{"compound": "an isolated pair of neutral H and Hg atoms", "system": "lowest electronic state found", "method": "scalar-relativistic r2SCAN", "energy of the next electron configuration found above the lowest (0.7 Å apart) [eV]": 0.71, "energy of the next electron configuration found above the lowest (0.8 Å apart) [eV]": 0.93}
{"compound": "wurtzite BeO", "system": "substitutional Zr impurity at the Be site (ZrBe)", "method": "DD-RSH-CAM", "remark": "less sure for a partly filled d or f shell; a charge may not be stable; the host's gap may be too wide", "transition level above valence band (0/-1) [eV]": 9.68, "transition level below conduction band (0/-1) [eV]": 2.00, "transition level above valence band (-1/-2) [eV]": 9.87, "transition level below conduction band (-1/-2) [eV]": 1.80}
{"compound": "NiSi2", "system": "close-packed step with a triangular microfacet (type B) between (111) terraces, fluorite structure, unreconstructed, terrace ending in a whole Si-Ni-Si layer, one layer high, from the vicinal (331) surface with terraces 7.7 Å wide, third lowest-energy edge termination in PBEsol at midway chemical potentials, whose least coordinated atom is Si with 4 neighbours, with 1 more Si atom per period than the crystal and its terraces would have", "method": "r2SCAN+rVV10 on rescaled PBEsol geometries", "remark": "such dipoles came out smaller than the few measured ones", "step dipole moment per period (positive if it lowers the work function) [D]": -0.325}
{"compound": "amorphous HfO2 with 6.7 OH per nm²", "system": "inhibitor layer of acetylacetone (enol) (bound by Hacac + OH* → C5H7O2* + H2O), 1.19 nm² cell", "method": "HSE06-D3(BJ)//r2SCAN+rVV10", "remark": "r2SCAN+rVV10 missed its lab check on layers' densities and losses; one patch of a glass that a learned potential made", "saturation coverage (until sites run out or further molecules gain over 1.1 eV less than the first) [molecules per nm²]": 3.3}
{"compound": "NO on clean Cu(111)", "system": "undissociated, 1.14 molecules/nm²", "method": "RPBE", "remark": "the same calculation in r2SCAN+rVV10 missed its lab check", "adsorption energy (negative if bound) [eV]": -0.72}
{"compound": "amorphous-phase Si2N2O", "system": "reaction Si-O + HBr → Si-Br + H-O of one molecule with one Si-O bond, mean of representative bonds, n = 3", "method": "rev-vdW-DF2 on r2SCAN+rVV10 geometries", "remark": "the same calculation in r2SCAN+rVV10 missed its lab check on reaction energies; a learned potential made the glass; many such bonds gave no path; at some sites the attacked bond doesn't fully break", "reaction energy (from the free gas and the empty glass, negative if favourable) [eV]": 1.87}
{"compound": "amorphous oxide with a metal composition of In:Ga:Zn = 3:1:1", "system": "In atom (bonded to 5 O at 2.09 to 2.21 Å), sample 1, generated by quenching, no defect introduced", "method": "r²SCAN", "remark": "such values missed their lab check, which had only other elements; a learned potential made the glass", "quadrupole coupling C_Q of ¹¹⁵In [MHz]": -89, "field-gradient asymmetry η": 0.32}
{"compound": "amorphous oxide with a metal composition of In:Ga:Zn = 1:1:4", "system": "O atom (neighbours Zn at 2.01 Å (which has 4 O), Zn at 2.02 Å (4 O), Zn at 2.05 Å (4 O), Zn at 2.07 Å (4 O); 1.93 Å from the defect) at an O vacancy (charge +2; the missing O was bonded to 4 Zn; nearest metals Zn at 2.0 Å, Zn at 2.1 Å, Zn at 2.2 Å, Zn at 2.8 Å and Zn at 3.3 Å)", "method": "LAK with a full core hole on r2SCAN geometries", "remark": "such values missed their lab check; a learned potential made the glass", "shift of the onset of the O K-edge absorption (relative to the same atom without the defect) [eV]": -0.28, "shift of the centroid of the O K-edge absorption (relative to the same atom without the defect) [eV]": 0.03}
{"compound": "amorphous InGaZnO4 (cooled at 270 K/ps)", "system": "O atom (bonded to 2 In and 1 Ga at 2.01 to 2.23 Å), defect-free, quenched sample 6", "method": "HSE06 on r2SCAN geometries", "remark": "such values missed their lab check; a learned potential made the glass", "quadrupole coupling C_Q of ¹⁷O [MHz]": 1.70}
{"compound": "an extra Na atom in amorphous CaMgSi2O6", "system": "charge +1, mean over cells", "method": "r²SCAN", "remark": "not checked against measurements; a learned potential made the glass", "barrier to migrate 10 Å from its lowest site [eV]": 1.87}
{"compound": "CCHCHCC on Ir(211)", "method": "RPBE//rev-vdW-DF2", "remark": "the same calculation in rev-vdW-DF2 missed its lab check", "formation energy (against CH4(g) and H2(g)) [eV]": 6.72}
{"compound": "gas-phase reaction Zr(N(CH3)2)3Cp → Zr(CH3NCH2)(N(CH3)2)Cp + HN(CH3)2", "method": "transition-state theory on ωB97M-V//PBE0-D3(BJ) with Lindemann falloff", "remark": "this method missed its lab check on main-group rates; the saddle lies below the separated products", "log10 of the rate constant in s⁻¹ (300 °C, in 100 Pa of N2)": 0.3}
{"compound": "gallium–tellurium neutral-atom pair in isolation", "system": "Φ = V/VC, with VC the bare-nucleus Coulomb repulsion, lowest electronic state found", "method": "scalar-relativistic r2SCAN", "remark": "not checked against measurements", "screening function (1.4 Å apart)": 0.00172, "screening function (1.5 Å apart)": 0.00115, "screening function (1.6 Å apart)": 0.000724, "screening function (1.8 Å apart)": 0.000177, "screening function (2 Å apart)": -0.000114, "screening function (2.2 Å apart)": -0.000252}
{"compound": "gas-phase ion-pair formation e⁻ + InH(NMe2)2 → InH(NMe2)⁺ + NMe2⁻ + e⁻", "method": "r2SCAN-D4//ωB97X-D3(BJ)", "remark": "not checked against measurements", "thermochemical threshold energy at 0 K [eV]": 8.35}
{"compound": "bilayer-stepped 4H-SiC(000-1), otherwise H-saturated", "system": "reaction SiCl4(g) → SiCl3* + Cl* (dissociative adsorption) at two neighbouring atoms of a step's edge (bare Si and bare Si), in-plane supercell area 2.62 nm²", "method": "rev-vdW-DF2//r2SCAN+rVV10", "remark": "r2SCAN+rVV10 missed its lab check on barriers; a spin crossing wasn't calculated; a structure isn't fully relaxed; its electronic state is in doubt", "transition-state energy (relative to the separated reactants) [eV]": -0.18}
{"compound": "pristine TiN (100) facet", "system": "surface Ti atom (bonded to 5 N, and to Cl of the adsorbate; 0.1 Å below the adsorbate-free surface's top heavy atom; one of 3 alike) beside reacted SiCl4 (split into Cl3Si (on Ti) and Cl (on Ti)), surface coverage 0.86 nm⁻²", "method": "PBEsol ΔSCF on r2SCAN+rVV10 geometries", "remark": "its lab check passed, but had no case like this; other products may be lower", "core-level Ti 2p3/2 binding-energy shift (relative to the substrate's own line) [eV]": 0.20}
{"compound": "gas-phase dissociative electron attachment e⁻ + IrMeCl → IrCl + CH3⁻", "method": "ωB97M-V//ωB97X-D3(BJ)", "remark": "not checked against measurements; a ground state's spin is unsure", "thermochemical threshold energy at 0 K [eV]": 2.55}
{"compound": "polar orthorhombic (Pca21) Hf0.5Zr0.5O2 with Ca on 3.12% of the cation sites and compensating vacancies on 1.56% of the O sites", "system": "biaxially strained (-2%) (001) film, single Zr16Hf15CaO63 SQS, coherent polarization reversal by exchange of the polar and nonpolar spacer layers", "method": "PBEsol", "remark": "not checked against measurements", "switching barrier [meV per formula unit]": 55.9, "energy of the reversed state relative to the start, with the dopants left in place [meV per formula unit]": 23.3, "spontaneous polarization (half the charge switched along c) [μC/cm²]": 55.5}
{"compound": "the gas-phase reaction WCp2H2 → WCp2 + H2", "method": "PBE0-D3(BJ)", "remark": "not checked against measurements; spin-orbit coupling is treated only roughly", "reaction enthalpy at 298 K [kJ/mol]": 177.5, "reaction entropy at 298 K and 1 bar [J/(mol K)]": 136}
{"compound": "gas-phase reaction Hf(NEtMe)4 + NH3 → Hf(NH2)(NEtMe)3 + HNEtMe", "method": "r2SCAN-D4//PBE0-D3(BJ)", "remark": "not checked against measurements", "reaction enthalpy at 298 K [kJ/mol]": 1.8}
{"compound": "clean Si(111)-2×2 with adatoms", "system": "band of the antisymmetric deformation of SnH3 bonded to Si (2 modes per cell) at the reacting site after the step SnH4(g) → SnH3* + H* (at an adatom and the nearest rest atom (bare Si and bare Si)), 1.5 nm² per periodic cell", "method": "rev-vdW-DF2", "remark": "the product may have lower forms", "harmonic wavenumber (intensity-weighted mean) [cm-1]": 682}
{"compound": "reaction NbH4⁺(g, rearranged) → NbH3⁺(g) + H(g)", "method": "ωB97M-V//ωB97X-D3(BJ)", "remark": "not checked against measurements", "dissociation energy at 0 K [eV]": 3.04}
{"compound": "the gas-phase ligand exchange MoOCl4 + Zn(C2H5)2 → MoO(C2H5)Cl3 + Zn(C2H5)Cl", "method": "ωB97X-D3(BJ) (ωB97X-V for some structures)", "activation entropy at 298 K and 1 bar (from separated reactants, singlet path) [J/(mol K)]": -182.4, "zero-point contribution to the activation enthalpy (from separated reactants, singlet path) [kJ/mol]": 1.0}
{"compound": "CHF3 adsorbate on dimerized Si0.5Ge0.5(100), 2×1 reconstruction, every dimer atom carrying exactly one Cl", "system": "undissociated, 0.82 molecules/nm²", "method": "r2SCAN+rVV10", "remark": "one random arrangement of the alloy", "deformation energy of the surface [eV]": 0.00, "deformation energy of the adsorbate [eV]": 0.00, "interaction energy of the deformed adsorbate and surface [eV]": -0.20, "nonlocal dispersion term of the adsorption energy [eV]": -0.12, "zero-point energy change on adsorption [eV]": 0.02, "highest harmonic wavenumber of the adsorbate [cm-1]": 3110}
{"compound": "gas-phase reaction SeMe(NCO) → SeMe + NCO", "method": "a collision-limit estimate on ωB97M-V//PBE0-D3(BJ)", "remark": "not checked against measurements", "log10 of an upper bound on the high-pressure rate constant in s⁻¹ (200 °C)": -9.9, "log10 of an upper bound on the high-pressure rate constant in s⁻¹ (300 °C)": -5.1, "log10 of an upper bound on the high-pressure rate constant in s⁻¹ (400 °C)": -1.7}
{"compound": "β-Si3N4", "space_group": "#176", "system": "H–B defect pair (H(i)–B(Si)), spin state with total moment 1 μB for defect charge -1 and 0 μB for defect charge -2, metastable form of the defect at charge -2", "method": "r²SCAN", "remark": "one charge is never the lowest (negative U); it has rearranged away from the named sites; the pair isn't bound at some charges; one vibration describes it poorly; the carrier changes its orbital on the way; such barriers missed their lab check, and real ones can be far lower", "classical capture barrier from the configuration-coordinate curves (electron capture at charge -1) [eV]": 0.29, "Marcus capture barrier (electron capture at charge -1) [eV]": 0.04, "Marcus capture barrier (hole capture at charge -2) [eV]": 0.11}
{"compound": "SiH2OH on Mo(111)", "method": "RPBE//rev-vdW-DF2", "remark": "the same calculation in rev-vdW-DF2 missed its lab check", "formation energy (against H2O(g), SiH4(g) and H2(g)) [eV]": -2.58}
{"compound": "fully strained (unrelaxed in-plane) epitaxial Ti layer on Al(100)", "method": "PBEsol", "remark": "the same calculation in r2SCAN+rVV10 missed its lab check on wetting", "energy per atom to add monolayer 1 from the unstrained bulk metal (negative if it wets) [eV]": 0.19, "energy per atom to add monolayer 2 from the unstrained bulk metal [eV]": -0.20, "energy per atom to add monolayer 3 from the unstrained bulk metal [eV]": 0.03, "change in surface energy from the first monolayer, against the bulk metal [J/m²]": 0.38, "binding energy per atom of the first monolayer against free atoms (positive if bound) [eV]": 5.63, "energy per atom to bury the first monolayer under the substrate's top layer [eV]": -0.89}
{"compound": "amorphous-phase Si4O5N2", "system": "one HF molecule, at the bottleneck of one simulation cell, within a ring of 8 Si, 1 N and 7 O, centered 2.34 Å from the nearest atom of the unperturbed glass, shortest contact H···O 1.80 Å", "method": "PBE0-D3(BJ) on r2SCAN+rVV10 geometries", "remark": "not checked against measurements; a learned potential made the glass; for the intact gas, which may also react with the glass; one of the path's saddles is unconfirmed, so the barrier may be too low; the top is approximate, as no saddle converged", "barrier to permeation (highest point of the easiest path through the glass, relative to the free gas) [eV]": 0.07, "barrier to diffusion (highest point of the easiest path through the glass, relative to the lowest site) [eV]": 0.55}
{"compound": "cubic InP", "space_group": "#216", "system": "P vacancy (VP), charge +2, spin 1/2, about C3v symmetry, nucleus: P with 4 In at 2.51 to 2.59 Å, 2.51 Å from the atom with the most spin, mean of 6 alike", "method": "r2SCAN on HSE06 geometries", "remark": "this charge is never the stable one; the isotropic part lacks core polarization", "isotropic ³¹P hyperfine coupling a [MHz]": 10.3, "axial ³¹P hyperfine coupling b (A∥ = a + 2b) [MHz]": 5.36}
{"compound": "wurtzite-type Al0.67Sc0.33N containing 8.33 at.% substitutional phosphorus on an anion basis", "system": "stress-free, Al32Sc16P4N44 SQS supercell, one configuration", "method": "r2SCAN+rVV10", "mean Born effective charge of Al (perpendicular to c) [e]": 2.67, "mean Born effective charge of Al (along c) [e]": 2.70, "mean Born effective charge of Sc (perpendicular to c) [e]": 3.05, "mean Born effective charge of Sc (along c) [e]": 3.47, "mean Born effective charge of N (perpendicular to c) [e]": -2.86, "mean Born effective charge of N (along c) [e]": -2.96}
{"compound": "amorphous oxide with a metal composition of In:Ga:Zn = 10:1:1", "system": "In atom (bonded to 5 O; 2.84 Å from the defect) at interstitial H (charge +1; as a hydroxyl; nearest metals In at 2.7 Å, In at 2.7 Å, In at 2.8 Å, In at 2.8 Å and In at 2.9 Å)", "method": "HSE06 on r2SCAN geometries", "remark": "such values missed their lab check, which had only other elements; a learned potential made the glass", "quadrupole coupling C_Q of ¹¹⁵In [MHz]": 206}